Simulation summary

| crystal | case | theory | remark | result |
|---|---|---|---|---|
| H/Si(111) at a coverage of one H on each first-layer Si | reaction Si-H* + GaMe3 → Si-GaMe2* + CH4 (ligand exchange on a hydrogen-ended surface), simulation cell of area 1.15 nm² | transition-state theory on r²SCAN+rVV10 | not checked against measurements | log10 reaction rate (s⁻¹ per free site, from the gas, 1 Torr, 100 °C) -10.4; log10 reaction rate (s⁻¹ per free site, from the gas, 1 Torr, 200 °C) -8.1; log10 reaction rate (s⁻¹ per free site, from the gas, 1 Torr, 300 °C) -6.7; log10 reaction rate (s⁻¹ per free site, from the gas, 1 Torr, 400 °C) -5.6; log10 of the first-order rate constant in s⁻¹ for barrier crossing from the adsorbed state at 100 °C -3.3; log10 of the first-order rate constant in s⁻¹ for barrier crossing from the adsorbed state at 200 °C -0.1 |
| α-cristobalite SiO2(101) surface with a single-silanol density of 4.9 nm⁻² | reaction O-HfBr3* + H2S → O-HfBr2(SH)* + HBr (co-reactant's ligand exchange; following O-H* + HfBr4 → O-HfBr3* + HBr; the grafted Hf is bonded to one O and one OH of the surface), surface supercell of 1.63 nm² | transition-state theory on r²SCAN+rVV10 | this method missed its lab check on barriers; the products lie above the transition state | base-10 logarithm of the per-site rate (s⁻¹, per free site) of barrier crossing from the gas at 1 Torr and 100 °C -4.3; base-10 logarithm of the per-site rate (s⁻¹, per free site) of barrier crossing from the gas at 1 Torr and 200 °C -3.1; base-10 logarithm of the per-site rate (s⁻¹, per free site) of barrier crossing from the gas at 1 Torr and 300 °C -2.3; base-10 logarithm of the per-site rate (s⁻¹, per free site) of barrier crossing from the gas at 1 Torr and 400 °C -1.7; log₁₀ of the first-order rate constant for reaction from the adsorbed state, in s⁻¹, at 100 °C 0.1; log₁₀ of the first-order rate constant for reaction from the adsorbed state, in s⁻¹, at 200 °C 2.5 |